Within DD-r²SCAN, a Hf vacancy defect (Vac_Hf) in monoclinic HfO2 (space group No. 14) (net spin 1 μB at charge +1 and 0 μB at charge 0) (remark: the same atoms are lower as another defect; such values missed their lab check) is found to have an E_rel (q = +1, from the q = 0 geometry) of 1.17 eV, a SHR in charge state +1, from the geometry of charge state 0 of 34, an effective phonon energy ħΩ in charge state +1, along the +1/0 configuration coordinate of 29 meV, an E_rel (q = 0, from the q = +1 geometry) of 1.52 eV, a SHR in charge state 0, from the geometry of charge state +1 of 41 and an effective phonon energy ħΩ in charge state 0, along the +1/0 configuration coordinate of 33 meV.
Within HISS, interstitial N in α-quartz SiO2 (space group P3221) (net spin 0 μB at charge +1 and 1 μB at charge 0) (remark: such values missed their lab check) is found to have an E_rel (q = +1, from the q = 0 geometry) of 1.70 eV, a SHR in charge state +1, from the geometry of charge state 0 of 26, an effective phonon energy ħΩ in charge state +1, along the +1/0 configuration coordinate of 57 meV, an E_rel (q = 0, from the q = +1 geometry) of 1.73 eV, a SHR in charge state 0, from the geometry of charge state +1 of 26 and an effective phonon energy ħΩ in charge state 0, along the +1/0 configuration coordinate of 60 meV.
Nb at the Si position (Nb_Si) in β-Si3N4 (space group No. 176) (net spin 1 μB at charge 0 and 2 μB at charge -1) was studied in HSE (remark: such values missed their lab check), where its E_rel (q = 0, from the q = -1 geometry) equals 0.82 eV, its SHR in charge state 0, from the geometry of charge state -1 equals 18, its effective phonon energy ħΩ in charge state 0, along the 0/-1 configuration coordinate equals 37 meV, its E_rel (q = -1, from the q = 0 geometry) equals 0.82 eV, its SHR in charge state -1, from the geometry of charge state 0 equals 18 and its effective phonon energy ħΩ in charge state -1, along the 0/-1 configuration coordinate equals 38 meV.
N on Si's site in diamond cubic Si (space group Fd-3m) (net spin 1 μB at charge 0 and 0 μB at charge -1) was studied in HISS (remark: such values missed their lab check), where its E_rel (q = 0, from the q = -1 geometry) equals 0.29 eV, its SHR in charge state 0, from the geometry of charge state -1 equals 11, its effective phonon energy ħΩ in charge state 0, along the 0/-1 configuration coordinate equals 25 meV, its E_rel (q = -1, from the q = 0 geometry) equals 0.20 eV, its SHR in charge state -1, from the geometry of charge state 0 equals 8.5 and its effective phonon energy ħΩ in charge state -1, along the 0/-1 configuration coordinate equals 23 meV.
Within HISS, Cu at the Si position (Cu_Si) in 4H-SiC (on the hexagonal site of Si, net spin 3 μB at charge 0 and 2 μB at charge -1) (remark: such values missed their lab check) is found to have an E_rel (q = 0, from the q = -1 geometry) of 0.29 eV, a SHR in charge state 0, from the geometry of charge state -1 of 4.8, an effective phonon energy ħΩ in charge state 0, along the 0/-1 configuration coordinate of 50 meV, an E_rel (q = -1, from the q = 0 geometry) of 0.30 eV, a SHR in charge state -1, from the geometry of charge state 0 of 4.8 and an effective phonon energy ħΩ in charge state -1, along the 0/-1 configuration coordinate of 52 meV.
W at the Ga position (W_Ga) in wurtzite GaN (net spin 0 μB at charge +3 and 1 μB at charge +2) was studied in HISS (remark: such values missed their lab check), where its E_rel (q = +3, from the q = +2 geometry) equals 0.74 eV, its SHR in charge state +3, from the geometry of charge state +2 equals 14, its effective phonon energy ħΩ in charge state +3, along the +3/+2 configuration coordinate equals 49 meV, its E_rel (q = +2, from the q = +3 geometry) equals 0.72 eV, its SHR in charge state +2, from the geometry of charge state +3 equals 14 and its effective phonon energy ħΩ in charge state +2, along the +3/+2 configuration coordinate equals 48 meV.
Within DD-r²SCAN, an oxygen–zinc divacancy (Vac_O–Vac_Zn) in ZnGaInO4 (space group No. 10) (with its cations ordered, on the O site with 2 Ga + 2 Zn neighbours at a mean 1.99 Å, net spin 0 μB at charge +2 and 1 μB at charge +1, in a metastable form at charge +1) (remark: one charge is never the lowest (negative U); such values missed their lab check) is found to have an E_rel (q = +2, from the q = +1 geometry) of 1.51 eV, a SHR in charge state +2, from the geometry of charge state +1 of 57, an effective phonon energy ħΩ in charge state +2, along the +2/+1 configuration coordinate of 24 meV, an effective phonon energy ħΩ in charge state +1, along the +2/+1 configuration coordinate of 23 meV and a spectral width of the emission at T = 0 K (h⁺ capture, initial q = +1) of 0.52 eV.
Within DD-r²SCAN, Ta at a substitutional site (Ta_Ge) in diamond-cubic Ge (space group No. 227) (net spin 1 μB at charge 0 and 2 μB at charge -1) (remark: such values missed their lab check) is found to have an E_rel (q = 0, from the q = -1 geometry) of 0.03 eV, a SHR in charge state 0, from the geometry of charge state -1 of 1.9, an effective phonon energy ħΩ in charge state 0, along the 0/-1 configuration coordinate of 16 meV, an E_rel (q = -1, from the q = 0 geometry) of 0.03 eV, a SHR in charge state -1, from the geometry of charge state 0 of 1.9 and an effective phonon energy ħΩ in charge state -1, along the 0/-1 configuration coordinate of 16 meV.
Interstitial H in α-Al2O3 (space group R-3c) (net spin 0 μB at charge +1 and 1 μB at charge 0) was studied in r²SCAN (remark: one charge is never the lowest (negative U); such values missed their lab check), where its E_rel (q = +1, from the q = 0 geometry) equals 3.89 eV.
W at the Ga position (W_Ga) in β-Ga2O3 (space group No. 12) (on the Ga site with 6 O neighbours at a mean 2.00 Å, net spin 2 μB at charge +1 and 3 μB at charge 0) was studied in HISS (remark: such values missed their lab check), where its E_rel (q = +1, from the q = 0 geometry) equals 1.07 eV, its SHR in charge state +1, from the geometry of charge state 0 equals 18, its effective phonon energy ħΩ in charge state +1, along the +1/0 configuration coordinate equals 55 meV, its E_rel (q = 0, from the q = +1 geometry) equals 1.06 eV, its SHR in charge state 0, from the geometry of charge state +1 equals 18 and its effective phonon energy ħΩ in charge state 0, along the +1/0 configuration coordinate equals 52 meV.